Computed values

Hf2O8TiZr (P-42m), ε_biax = -1.5% in the (001) plane; HSE06; computed VBM–CBM gap: 5.1 eV
BaFe2P2I2 (Immm), no spin; LDA; DOS near E_F (about ±0.4 eV): 0.869 states/eV per atom